{"compound": "TiNbRu2", "space_group": "Fm-3m, cubic", "system": "Ag_Ru defect, 1 of 16 replaced", "method": "r2SCAN", "remark": "doubtful: it includes the strain energy of another functional's geometry", "substitution energy [eV]": 1.88}
{"compound": "SiGeO4", "space_group": "Cmmm", "system": "(100) surface, 9.2 Å film", "method": "PW91", "electron affinity [eV]": 5.54}